Simulation summary

Task: estimate the r²SCAN result for Dy3CuSnS7 [P6_3, hexagonal].
Answer: ΔHf -1.67 eV per atom